Compound, Symmetry, Case, Method, Remark, E_form [eV]
Mo2VReTe8, Imm2, "neutral Te monovacancy (site 4 of 4), relative to the pure elements, supercell of 24 atoms", rev-vdW-DF2, doubtful: it includes the strain energy of another functional's geometry, 2.06
Ca2Cu3ZnGe4, P-4m2, "neutral Ge vacancy (site 3 of 3), 30-atom cell, from the pure elements", BEEF-vdW, doubtful: it includes the strain energy of another functional's geometry, 1.46
Ca3Al3Si2TaO14, P321, "neutral Ca vacancy, 46-atom cell, from the pure elements", DFT (r2SCAN), -, 11.26
ordered MoS0.25Te1.75, P1, "neutral Mo monovacancy (site 2 of 4), relative to the pure elements, supercell of 24 atoms", optB88-vdW, doubtful: it includes the strain energy of another functional's geometry, 2.53
GeSb2Te4 (GST-124), Pbam, "neutral Sb-on-Ge antisite, relative to the pure elements, supercell of 28 atoms", hybrid DFT (HSE06), doubtful: it includes the strain energy of another functional's geometry, 0.32
KCa2O6I, R3, "neutral Ca-on-I antisite, relative to the pure elements, supercell of 40 atoms", LAK, doubtful: it includes the strain energy of another functional's geometry, 2.85
Si7Ge2Sn5, P1, "neutral Sn monovacancy (site 1 of 5), relative to the pure elements, supercell of 42 atoms", vdW-DF-C09, doubtful: it includes the strain energy of another functional's geometry, 1.11
ordered Hf0.8Zr0.2S1.6Te0.4, P3m1, "neutral Te monovacancy (next to 3 Zr), relative to the pure elements, supercell of 45 atoms", HSE06+D3(BJ), doubtful: it includes the strain energy of another functional's geometry, 2.90
TiPt4Se8Te2, P3m1, "neutral Cu interstitial, relative to the pure elements, supercell of 45 atoms", SevenNet-l3i5 (machine-learned potential), doubtful: it includes the strain energy of another functional's geometry, 0.27
Ga3Al4As2Sb5, P1, "neutral Al vacancy (site 2 of 4), 28-atom cell, from the pure elements", SevenNet-0 (machine-learned potential), -, 1.15
Sr3TaGa2O9, P-3m1, "neutral Ga monovacancy, relative to the pure elements, supercell of 30 atoms", r²SCAN+SOC, -, 10.91
Ba3Au, Cmcm, "neutral Au monovacancy, 24-atom supercell, Au-rich conditions", r²SCAN+SOC, doubtful: it includes the strain energy of another functional's geometry, 1.75
MgRu2Ge2, P4/mbm, "neutral Mg-on-Ru antisite, relative to the pure elements, supercell of 30 atoms", TM, doubtful: it includes the strain energy of another functional's geometry, 1.12
Nb2Pd9Sb, P4/mmm, "neutral C interstitial, 24-atom cell, from the pure elements", MACE-MPA-0 (machine-learned potential), -, 1.40
C49-titanium disilicide, -, "neutral Ti monovacancy, 30-atom supercell, Ti-rich conditions", AM05, doubtful: it includes the strain energy of another functional's geometry, 3.20
CuI3, P-1, "neutral I-on-Cu antisite, 32-atom supercell, Cu-rich conditions", hybrid DFT (HSE06), doubtful: it includes the strain energy of another functional's geometry, 0.91
Cu2GeSeTe2, Cmc2_1, "neutral Se monovacancy, relative to the pure elements, supercell of 36 atoms", PBEsol+D3, doubtful: it includes the strain energy of another functional's geometry, 1.56
V3WMo4, P4/mmm, "neutral W monovacancy, relative to the pure elements, supercell of 32 atoms", r²SCAN+SOC, -, 3.90
Co3Ni3Cu, P6_3/m, "neutral Ni-on-Cu antisite, relative to the pure elements, supercell of 28 atoms", SevenNet-l3i5 (machine-learned potential), -, -0.25
Au5Ag2In6Sb2, P1, "neutral Sb monovacancy (10-fold site), relative to the pure elements, supercell of 30 atoms", PET-OMat-S (machine-learned potential), -, 0.50
In2Ga5P4As3, Cm, "neutral In monovacancy (site 1 of 2), relative to the pure elements, supercell of 28 atoms", DFT (r2SCAN), -, 4.01
Ge7S2Se3Te2, Cm, "neutral F interstitial, 42-atom cell, from the pure elements", DFT (LDA), doubtful: it includes the strain energy of another functional's geometry, -2.42
Mg4La2IrCu, Amm2, "neutral Mg monovacancy (next to 1 Cu, 2 Ir, 5 La and 4 Mg), relative to the pure elements, supercell of 24 atoms", hybrid DFT (HSE06), doubtful: it includes the strain energy of another functional's geometry, 1.81
Ca5Zn2Sb, Fmmm, "neutral Sb monovacancy, relative to the pure elements, supercell of 32 atoms", hybrid DFT (HSE06), doubtful: it includes the strain energy of another functional's geometry, 2.99
Ti8CO4, P-4m2, "neutral Ti monovacancy (next to 3 O), relative to the pure elements, supercell of 26 atoms", PET-OMat-S (machine-learned potential), -, 1.66
La2PdCu3, Fmmm, "neutral La monovacancy (next to 8 Cu and 4 Pd), relative to the pure elements, supercell of 36 atoms", hybrid DFT (HSE06), doubtful: it includes the strain energy of another functional's geometry, 3.53
RbLiPdF6, P312, "neutral F vacancy, 27-atom cell, from the pure elements", DFT-PBEsol, -, 2.74
Tl2Cu2ZrS4, C2/m, "neutral S monovacancy (3-fold site), relative to the pure elements, supercell of 27 atoms", DFT (r2SCAN), -, 3.37
CoSi4, P3121, "neutral Si vacancy (site 2 of 3), 30-atom cell, Si-rich", PET-OMAD-S (machine-learned potential), -, 2.14
Nb12Pd3In, Pmmm, "neutral Nb vacancy (site 4 of 5), 32-atom cell, from the pure elements", hybrid DFT (HSE06), doubtful: it includes the strain energy of another functional's geometry, 2.60
ordered Cd0.375Hg0.375Zn0.25Se, Cmm2, "neutral Hg monovacancy (site 1 of 2), relative to the pure elements, supercell of 32 atoms", DFT-PBEsol, -, 2.19
NaInGe, F-43m, "neutral Ge vacancy, 24-atom cell, from the pure elements", hybrid DFT (HSE06), doubtful: it includes the strain energy of another functional's geometry, 0.72